Calculated properties

Crystal, System, Functional, Remark, ZPE-uncorrected reaction energy (electronic energies only) [eV], "Gibbs reaction energy at 200 °C, all gases at 1 bar each [eV]", "Gibbs reaction energy at 300 °C, all gases at 1 bar each [eV]", "Gibbs reaction energy at 400 °C, all gases at 1 bar each [eV]"
reaction Mo(CH2CHCH2)Cp(CO)2(g) + 1/3 CH3OH(g) → Mo(s) + 8/3 CH2CCH2(g) + 1/3 HCHO(g) + 2 CO(g), -, optB88-vdW//rev-vdW-DF2, "this method missed its lab check, putting depositions too far uphill", 5.80, 2.49, 1.88, 1.28
reaction Ru(chd)(CO)3(g) + 3/2 O2(g) → Ru(s) + C6H6(g) + 3 CO2(g) + H2(g), "chd: 1,3-cyclohexadiene", rev-vdW-DF2, "this method missed its lab check, putting depositions too far uphill", -6.98, -8.48, -8.76, -9.03